the gas-phase dissociation BiPh2⁻ → BiPh + Ph⁻ was studied in ωB97M-V//ωB97X-D3(BJ) (remark: not checked against measurements), where its dissociation energy at 0 K equals 2.62 eV.

Within r²SCAN+rVV10, the reaction H* + Br* → HBr(g) (recombinative desorption) at neighbouring atoms of two dimers in one row (Si-H and Ge-Br) on Si(001)-(2×1) with no spectator adsorbates around the reaction site (surface cell area 2.36 nm²) (remark: not checked against measurements; a state with two lone dangling bonds may have a lower, spin-polarized form) is found to have a reaction energy to the separated products of 2.35 eV.

planar-constrained hexagonal h-Al0.67Sc0.33N with 8.33% of the cations replaced by Ga (in-plane lattice fixed to that of wurtzite (0001) at +1% biaxial strain, one Al28Sc16Ga4N48 special quasirandom structure) was studied in LDA (remark: not checked against measurements), where its ΔE relative to the wurtzite film equals 138.9 meV per formula unit.

the aqueous reaction between the NH2O⁻ anion and Si(SiH3)3-H (a cluster analogue of silicon) that breaks the Si–H bond (explicit solvation by 3 further H2O, 1 mol dm⁻³ etchant, by an associative mechanism) was studied in ωB97M-V/C-PCM//B3LYP-D4 (remark: this method missed its lab check; the change with temperature is unreliable), where its log10 of the reaction rate per bond in 1/s from the Eyring equation at 80 °C with 1 M etchant equals 0.3.